Simulation summary

Task: estimate the RPBE//rev-vdW-DF2 result for MoOI₄ on the Mo/Si-terminated (110) surface of tetragonal MoSi₂ (remark: the same calculation in rev-vdW-DF2 missed its lab check on binding energies).
Answer: harmonic free energy of adsorption at 10 Pa (200 °C) -2.54 eV, harmonic free energy of adsorption at 10 Pa (300 °C) -2.23 eV and harmonic free energy of adsorption at 10 Pa (400 °C) -1.92 eV

Q: What does RPBE//rev-vdW-DF2 give for the CH₃ adsorbate on Mo(111) (remark: the same calculation in rev-vdW-DF2 missed its lab check on binding energies)?
A: The harmonic free energy of adsorption at 10 Pa (200 °C) is -0.67 eV, the harmonic free energy of adsorption at 10 Pa (300 °C) is -0.43 eV and the harmonic free energy of adsorption at 10 Pa (400 °C) is -0.19 eV.

Q: What does RPBE//rev-vdW-DF2 give for the SiCl₂ adsorbate on Ir(111) (remark: the same calculation in rev-vdW-DF2 missed its lab check on binding energies)?
A: The harmonic free energy of adsorption at 10 Pa (200 °C) is -1.30 eV, the harmonic free energy of adsorption at 10 Pa (300 °C) is -1.03 eV and the harmonic free energy of adsorption at 10 Pa (400 °C) is -0.77 eV.

Q: What does RPBE//rev-vdW-DF2 give for adsorbed Al(CH₃)₂Cl on Al-terminated Al₃Ta(110) (remark: the same calculation in rev-vdW-DF2 missed its lab check on binding energies)?
A: The harmonic free energy of adsorption at 10 Pa (200 °C) is 0.77 eV, the harmonic free energy of adsorption at 10 Pa (300 °C) is 1.05 eV and the harmonic free energy of adsorption at 10 Pa (400 °C) is 1.32 eV.

Task: estimate the optB88-vdW//rev-vdW-DF2 result for HF on (131)-oriented C54 TiSi₂ with a mixed Si/Ti terminating layer (crystal axes chosen so that a < b < c) (remark: the same calculation in rev-vdW-DF2 missed its lab check on binding energies).
Answer: harmonic free energy of adsorption at 10 Pa (200 °C) 0.19 eV, harmonic free energy of adsorption at 10 Pa (300 °C) 0.40 eV and harmonic free energy of adsorption at 10 Pa (400 °C) 0.62 eV

Q: What does rev-vdW-DF2 give for the CHCOH adsorbate on Cu(111) (remark: this method missed its lab check on binding energies)?
A: The harmonic free energy of adsorption at 10 Pa (200 °C) is -0.60 eV, the harmonic free energy of adsorption at 10 Pa (300 °C) is -0.33 eV and the harmonic free energy of adsorption at 10 Pa (400 °C) is -0.06 eV.

Q: What does rev-vdW-DF2 give for AlH3(N(CH3)3) adsorbed on Al-terminated γ-TiAl(110) (remark: this method missed its lab check on binding energies)?
A: The harmonic free energy of adsorption at 10 Pa (200 °C) is -0.55 eV, the harmonic free energy of adsorption at 10 Pa (300 °C) is -0.27 eV and the harmonic free energy of adsorption at 10 Pa (400 °C) is 0.00 eV.

Task: estimate the optB88-vdW//rev-vdW-DF2 result for C2H4 adsorbed on Ru(10-15) (remark: the same calculation in rev-vdW-DF2 missed its lab check on binding energies).
Answer: harmonic free energy of adsorption at 10 Pa (200 °C) -0.52 eV, harmonic free energy of adsorption at 10 Pa (300 °C) -0.28 eV and harmonic free energy of adsorption at 10 Pa (400 °C) -0.04 eV

Q: What does optB88-vdW//rev-vdW-DF2 give for adsorbed SiCl₂ on Si-terminated Mo₅Si₃(110) (remark: the same calculation in rev-vdW-DF2 missed its lab check on binding energies)?
A: The harmonic free energy of adsorption at 10 Pa (200 °C) is -1.25 eV, the harmonic free energy of adsorption at 10 Pa (300 °C) is -0.99 eV and the harmonic free energy of adsorption at 10 Pa (400 °C) is -0.74 eV.

Q: What does RPBE//rev-vdW-DF2 give for AlF₃(ads) on IrAl(110) with Al/Ir termination (remark: the same calculation in rev-vdW-DF2 missed its lab check on binding energies)?
A: The harmonic free energy of adsorption at 10 Pa (200 °C) is -0.23 eV, the harmonic free energy of adsorption at 10 Pa (300 °C) is 0.03 eV and the harmonic free energy of adsorption at 10 Pa (400 °C) is 0.28 eV.

Q: What does r2SCAN+rVV10//rev-vdW-DF2 give for adsorbed SiH₂F₂ on the Si-terminated (011) surface of MnP-type RhSi (axis convention b < a < c) (remark: the same calculation in rev-vdW-DF2 missed its lab check on binding energies; some starts fell apart, so it may be short-lived)?
A: The harmonic free energy of adsorption at 10 Pa (200 °C) is 0.50 eV, the harmonic free energy of adsorption at 10 Pa (300 °C) is 0.74 eV and the harmonic free energy of adsorption at 10 Pa (400 °C) is 0.98 eV.

Task: estimate the rev-vdW-DF2 result for Al(CH₂CHCH₂)(C₂H₅)₂(ads) on CoAl(110) with Al/Co termination (remark: this method missed its lab check on binding energies; a bond is so stretched that an adsorbate may be little more than its pieces).
Answer: harmonic free energy of adsorption at 10 Pa (200 °C) -1.45 eV, harmonic free energy of adsorption at 10 Pa (300 °C) -1.16 eV and harmonic free energy of adsorption at 10 Pa (400 °C) -0.88 eV

Q: What does RPBE//rev-vdW-DF2 give for the WF₄ adsorbate on W(110) (remark: the same calculation in rev-vdW-DF2 missed its lab check on binding energies)?
A: The harmonic free energy of adsorption at 10 Pa (200 °C) is -1.83 eV, the harmonic free energy of adsorption at 10 Pa (300 °C) is -1.55 eV and the harmonic free energy of adsorption at 10 Pa (400 °C) is -1.28 eV.

Q: What does rev-vdW-DF2 give for Al(CH₃)ClI on the Al-terminated (001) surface of θ-phase CuAl₂ (remark: this method missed its lab check on binding energies)?
A: The harmonic free energy of adsorption at 10 Pa (200 °C) is -0.45 eV, the harmonic free energy of adsorption at 10 Pa (300 °C) is -0.17 eV and the harmonic free energy of adsorption at 10 Pa (400 °C) is 0.10 eV.

Q: What does r2SCAN+rVV10//rev-vdW-DF2 give for NH₃(ads) on TiSi(210) (Si-term., b < c < a) (remark: the same calculation in rev-vdW-DF2 missed its lab check on binding energies)?
A: The harmonic free energy of adsorption at 10 Pa (200 °C) is -0.17 eV, the harmonic free energy of adsorption at 10 Pa (300 °C) is 0.05 eV and the harmonic free energy of adsorption at 10 Pa (400 °C) is 0.27 eV.

Task: estimate the RPBE//rev-vdW-DF2 result for the RhF₃ adsorbate on Rh(111) (remark: the same calculation in rev-vdW-DF2 missed its lab check on binding energies; some starts fell apart, so it may be short-lived).
Answer: harmonic free energy of adsorption at 10 Pa (200 °C) -1.12 eV, harmonic free energy of adsorption at 10 Pa (300 °C) -0.84 eV and harmonic free energy of adsorption at 10 Pa (400 °C) -0.57 eV

Q: What does rev-vdW-DF2 give for atomic F adsorbed on Al-terminated Al3Ti(110) (remark: this method missed its lab check on binding energies)?
A: The harmonic free energy of adsorption at 10 Pa (200 °C) is -4.38 eV, the harmonic free energy of adsorption at 10 Pa (300 °C) is -4.17 eV and the harmonic free energy of adsorption at 10 Pa (400 °C) is -3.96 eV.

Task: estimate the RPBE//rev-vdW-DF2 result for AlCl adsorbed on Al-terminated RuAl(100) (remark: the same calculation in rev-vdW-DF2 missed its lab check on binding energies).
Answer: harmonic free energy of adsorption at 10 Pa (200 °C) 0.08 eV, harmonic free energy of adsorption at 10 Pa (300 °C) 0.31 eV and harmonic free energy of adsorption at 10 Pa (400 °C) 0.54 eV

Task: estimate the optB88-vdW//rev-vdW-DF2 result for atomic I adsorbed on Ni/Si-terminated NiSi(111) (remark: the same calculation in rev-vdW-DF2 missed its lab check on binding energies).
Answer: harmonic free energy of adsorption at 10 Pa (200 °C) -1.81 eV, harmonic free energy of adsorption at 10 Pa (300 °C) -1.61 eV and harmonic free energy of adsorption at 10 Pa (400 °C) -1.40 eV